When an O atom (bonded to 1 In, 1 Ga and 2 Zn; 3.90 Å from the defect) at interstitial H (charge +1; as a hydroxyl; nearest metals Ga at 2.5 Å, Zn at 2.5 Å, Zn at 2.5 Å, Zn at 2.6 Å and Ga at 3.0 Å) in InGaZnO4 with an amorphous structure is calculated with r2SCAN (remark: not checked against measurements; a learned potential made the glass; without the cell's charged background, about 0.2 eV higher per unit of positive charge; with the core hole its sign may differ), the O 1s BE shift (initial state only) vs. mean O BE of the defect-free film is 0.19 eV and the initial-state ΔBE(O 1s) vs. the same atom without the defect is 0.24 eV.